Computed values

## SbSiTe3 (R-3), F on Te's site
r2SCAN+rVV10 with HSE06 band edges results
number of unpaired electrons (q = +1): 0.00
number of unpaired electrons (q = 0): 1

## orthorhombic BaCO₃ (Pmmn, orthorhombic), N incorporated on the O sublattice, site multiplicity 4, Wyckoff letter e, coordinates 0.25 0.55 0.63
r2SCAN with HSE06 band edges results
number of unpaired electrons (q = +1): 0.00
number of unpaired electrons (q = 0): 1
number of unpaired electrons (q = -1): 0.00

## hexagonal SrAl₂O₄ (P6₃, hexagonal), native O interstitial
r2SCAN with HSE06 band edges results
remark: further charges may be stable
number of unpaired electrons (q = 0): 0.00
number of unpaired electrons (q = -1): 1
number of unpaired electrons (q = -2): 0.00

## orthorhombic IrPTe (Pbca, orthorhombic), Te-site vacancy
r2SCAN with HSE06 band edges results
remark: further charges may be stable
number of unpaired electrons (q = +1): 1
number of unpaired electrons (q = 0): 0.00
number of unpaired electrons (q = -1): 1

## rhombohedral La₃YO₆ (R3̄, rhombohedral), native Y interstitial
r2SCAN with HSE06 band edges results
remark: further charges may be stable
number of unpaired electrons (q = +3): 0.00
number of unpaired electrons (q = +2): 1
number of unpaired electrons (q = +1): 2

## orthorhombic LuBiO₃ (Pnma, orthorhombic), Bi-site vacancy
r2SCAN with HSE06 band edges results
remark: further charges may be stable; From another starting structure this defect rearranged the whole cell, so a lower form exists, its energies are upper limits, and its levels may be wrong
number of unpaired electrons (q = -2): 1
number of unpaired electrons (q = -3): 0.00

## BaAl2Te4 (P4/nbm), Te on Al's site, site 2d at 0.75 0.25 0.5
r2SCAN+rVV10 with HSE06 band edges results
number of unpaired electrons (q = +2): 1
number of unpaired electrons (q = +1): 0.00
number of unpaired electrons (q = 0): 1
number of unpaired electrons (q = -1): 0.00
number of unpaired electrons (q = -2): 1

## tetragonal LaOF (P4/nmm), O vacancy
r2SCAN with HSE06 band edges results
remark: further charges may be stable
number of unpaired electrons (q = +2): 0.00
number of unpaired electrons (q = +1): 1
number of unpaired electrons (q = 0): 0.00
number of unpaired electrons (q = -1): 1